## Si<sub>0.8</sub>Dy<sub>0.2</sub>O<sub>1.9</sub> on a 4H-SiC substrate
r2SCAN with hybrid band edges results
remark: a learned potential made the glass; this method failed a lab check: barrier for electrons; 4f levels left out
ΔE<sub>c</sub> (Si<sub>0.8</sub>Dy<sub>0.2</sub>O<sub>1.9</sub> relative to 4H-SiC): 2.249 eV